According to r2SCAN+rVV10, a sheet of Ag2MoBr6 in R-3 (1 layer) has a mean NN distance of 2.626 Å, a thickness between the outermost atoms of 3.012 Å and a lattice parameter along the a axis of 6.852 Å. At the PBEsol level, a film, in (10-10) orientation, of AuCu<sub>5</sub> intermetallic (t<sub>film</sub> ≈ 12 Å, surface ∥ parent {11-20}_hex, Zn replacing the outermost Cu) shows a mean NN distance of 2.537 Å, a thickness between the outermost atoms of 10.46 Å and a substituent–host nearest-neighbor distance in the film of 2.518 Å. At the r²SCAN level, the (110) facet of Ta<sub>3</sub>Mo intermetallic in Fm-3m (6.9 Å thick) shows a mean NN distance of 2.766 Å, a slab thickness between the outermost nuclei of 4.671 Å and a minimum nearest-neighbour distance of 2.745 Å. According to r²SCAN, the (010) facet of gold aluminum sulfide AuAlS<sub>2</sub> in P2/c (10.6 Å thick) has a mean NN distance of 2.294 Å, a slab thickness between the outermost nuclei of 10.76 Å and a minimum nearest-neighbour distance of 2.267 Å. At the r²SCAN level, the (010) surface of Cu2HgSiSeTe3 in Cm (4.3 Å film) shows a mean NN distance of 2.437 Å, a slab thickness between the outermost nuclei of 4.206 Å and a minimum nearest-neighbour distance of 2.335 Å. According to PBEsol, a film, in (100) orientation, of hafnium silicide Hf<sub>2</sub>Si (t ≈ 10 Å, outermost Hf atoms replaced with Nb) has a mean NN distance of 2.650 Å, a thickness between the outermost atoms of 7.766 Å and a substituent–host nearest-neighbor distance in the film of 2.582 Å. At the PBEsol level, a (100) film of RhPt5 (about 10 Å thick, with Pd for the outermost Pt) shows a mean NN distance of 2.696 Å, a thickness between the outermost atoms of 7.684 Å and a substituent–host nearest-neighbor distance in the film of 2.695 Å. According to r²SCAN, the (110) facet of Mg<sub>4</sub>Rh<sub>5</sub>Zn intermetallic in P4/mmm (6.5 Å thick) has a mean NN distance of 2.605 Å, a slab thickness between the outermost nuclei of 4.540 Å and a minimum nearest-neighbour distance of 2.485 Å. At the r²SCAN level, the (10-10) facet of TiTa<sub>6</sub>Nb<sub>2</sub> intermetallic in P-3m1 (8.0 Å thick) shows a mean NN distance of 2.675 Å, a slab thickness between the outermost nuclei of 6.481 Å and a minimum nearest-neighbour distance of 2.566 Å. According to r²SCAN, the (100) facet of lead oxide PbO<sub>2</sub> in Pnma (4.1 Å thick) has a mean NN distance of 2.205 Å, a slab thickness between the outermost nuclei of 2.131 Å and a minimum nearest-neighbour distance of 2.205 Å. At the HSE06+D3 level, a freestanding sheet of LuOBr in R-3m (layer count 2) shows a mean NN distance of 2.451 Å, a thickness between the outermost atoms of 16.61 Å and an average interlayer distance d of 10.02 Å. According to r²SCAN, the (001) facet of lanthanum nickel germanide LaNiGe<sub>2</sub> in Cmcm (6.3 Å thick) has a mean NN distance of 2.573 Å, a slab thickness between the outermost nuclei of 4.372 Å and a minimum nearest-neighbour distance of 2.333 Å. At the r²SCAN level, the (010) facet of lead tin sulfide PbSnS<sub>2</sub> in C2/m (4.1 Å thick) shows a mean NN distance of 2.648 Å, a slab thickness between the outermost nuclei of 2.212 Å and a minimum nearest-neighbour distance of 2.601 Å. According to HSE06+D3, a sheet of α-MgCl2 in R-3m (4 layers) has a mean NN distance of 2.499 Å, a thickness between the outermost atoms of 20.80 Å and an average interlayer distance d of 6.026 Å. At the r²SCAN level, the (10-10) surface of Cu5Al in P-62m (15.3 Å film) shows a mean NN distance of 2.503 Å, a slab thickness between the outermost nuclei of 13.88 Å and a minimum nearest-neighbour distance of 2.457 Å. According to r²SCAN, the (001) surface of CaCo4Sn6 in I-42m (4.6 Å film) has a mean NN distance of 2.590 Å, a slab thickness between the outermost nuclei of 4.092 Å and a minimum nearest-neighbour distance of 2.430 Å. At the r²SCAN level, the (101) surface of BiTeS2O in P4/nmm (11.3 Å film) shows a mean NN distance of 2.389 Å, a slab thickness between the outermost nuclei of 9.734 Å and a minimum nearest-neighbour distance of 2.138 Å. At the r²SCAN level, the (010) surface of Ca2Pt2Cd in Immm (8.7 Å film) shows a mean NN distance of 2.758 Å, a slab thickness between the outermost nuclei of 7.961 Å and a minimum nearest-neighbour distance of 2.521 Å. At the PBEsol level, the (100) surface of SrSnS2 in Pmn21 (10.4 Å film) shows a mean NN distance of 2.715 Å, a slab thickness between the outermost nuclei of 8.212 Å and a minimum nearest-neighbour distance of 2.449 Å. At the r²SCAN level, a (001)-oriented perovskite CaIrO<sub>3</sub> surface (5.3 Å thick) shows a mean NN distance of 2.025 Å, a slab thickness between the outermost nuclei of 4.714 Å and a minimum nearest-neighbour distance of 1.883 Å. According to r2SCAN+D3(BJ), a sheet of Hf2Ti2Se5Te3 in Pm (1 layer) has a mean NN distance of 2.635 Å, a thickness between the outermost atoms of 3.641 Å, a lattice parameter along the a axis of 3.731 Å and a cell parameter along the b axis of 12.95 Å. At the r²SCAN level, the (100) surface of Nb2Fe in I4/mcm (6.0 Å film) shows a mean NN distance of 2.518 Å, a slab thickness between the outermost nuclei of 4.300 Å and a minimum nearest-neighbour distance of 2.513 Å. According to r²SCAN, the (110) surface of Pb2CdSnTe4 in P4mm (9.5 Å film) has a mean NN distance of 3.018 Å, a slab thickness between the outermost nuclei of 6.581 Å and a minimum nearest-neighbour distance of 2.890 Å. At the r²SCAN level, the (100) facet of RhPt<sub>2</sub>Cu<sub>8</sub> intermetallic in C2/m (12.7 Å thick) shows a mean NN distance of 2.524 Å, a slab thickness between the outermost nuclei of 11.78 Å and a minimum nearest-neighbour distance of 2.490 Å. According to PBEsol, the (100) facet of lutetium manganese germanide LuMn<sub>2</sub>Ge<sub>2</sub> in I4/mmm (3.8 Å thick) has a mean NN distance of 2.479 Å, a slab thickness between the outermost nuclei of 2.724 Å and a minimum nearest-neighbour distance of 2.378 Å. At the r²SCAN level, the (101) facet of Sc<sub>5</sub>Au<sub>4</sub>In intermetallic in P4/mmm (13.2 Å thick) shows a mean NN distance of 2.850 Å, a slab thickness between the outermost nuclei of 12.24 Å and a minimum nearest-neighbour distance of 2.724 Å. According to r²SCAN, the (100) facet of Hf<sub>3</sub>Zr<sub>2</sub>Mn intermetallic in Cmmm (7.3 Å thick) has a mean NN distance of 2.750 Å, a slab thickness between the outermost nuclei of 5.104 Å and a minimum nearest-neighbour distance of 2.523 Å. At the r²SCAN level, the (111) facet of francium tantalum chloride Fr<sub>2</sub>TaCl<sub>6</sub> in Fm-3m (12.0 Å thick) shows a mean NN distance of 2.699 Å, a slab thickness between the outermost nuclei of 8.934 Å and a minimum nearest-neighbour distance of 2.407 Å. At the r²SCAN level, the (0001) facet of PtAg intermetallic in R-3m (9.4 Å thick) shows a mean NN distance of 2.795 Å, a slab thickness between the outermost nuclei of 7.066 Å and a minimum nearest-neighbour distance of 2.795 Å. According to PBEsol, the (11-20) surface of Ni3Fe in R-3m (3.7 Å film) has a mean NN distance of 2.333 Å, a slab thickness between the outermost nuclei of 2.356 Å and a minimum nearest-neighbour distance of 2.274 Å. At the HSE06 level, the (100) facet of lead cadmium sulfide Pb<sub>3</sub>CdS<sub>4</sub> in Imm2 (6.1 Å thick) shows a mean NN distance of 2.551 Å, a slab thickness between the outermost nuclei of 4.040 Å and a minimum nearest-neighbour distance of 2.349 Å. According to PBEsol, the (010) facet of Ba<sub>2</sub>AuCu intermetallic in Amm2 (6.8 Å thick) has a mean NN distance of 2.957 Å, a slab thickness between the outermost nuclei of 4.336 Å and a minimum nearest-neighbour distance of 2.637 Å.